First-principles data

formula; symmetry; system; theory; remark; surface energy [J/m²]
Ag3CuTeS; P21; (010) surface plane; r2SCAN+rVV10; -; 0.3
Zn6SbAs3; Ia-3; (100) surface plane; r2SCAN+rVV10; -; 0.6
BePdF6; P21/c; (10-1) surface; r2SCAN; -; 0.3
CdZnSnSb2Se; P3m1; (0001) surface plane; r2SCAN+rVV10; -; 0.3
Ti3W2B4C3; P-6m2; (20-23) surface plane; r2SCAN; -; 2.9
Mn2MoF7; C2; (110) surface plane; r2SCAN; may be polar; 0.6
cobalt fluoride; Pbcn; (111) surface plane; r2SCAN+rVV10; -; 0.8
V3Tc3MnRu; P4mm; (103) surface plane; r2SCAN+rVV10; -; 3.4